Calculated properties

Task: estimate the GGA-PBE result for a neutral vacant N site (site 2 of 4) in YSc₂N₃ (yttrium scandium nitride) [No. 10] (simulation box of 24 atoms).
Answer: computed maximum gap around the Fermi energy 0.272 eV and computed E_gap (HOMO-LUMO) 0.000 eV